Computed values

r²SCAN run on Mn2Pd9Cu (space group P4/mmm) finished: states at the Fermi level = 0.87 per eV per atom
HSE run on KC₃O₄N₅ (space group #14) finished: theoretical least direct gap = 2.60 eV, theoretical band gap with spin-orbit coupling = 2.53 eV
r²SCAN+rVV10 run on Ba₃Pt₄Bi₄ (space group #71) (remark: metallic, and in good metals electrons carry most of the heat) finished: bulk over shear modulus = 4.22, longitudinal sound speed = 2.93 km/s, transverse sound speed = 1.24 km/s, mean sound speed = 1.41 km/s, Debye temperature = 137 K, minimum lattice thermal conductivity = 0.32 W/(m K)
r²SCAN+rVV10 run on BaBiTe₂F (space group #129) finished: electron mass (in the ab plane) = 0.14 m_e, electron mass (along c) = 30 m_e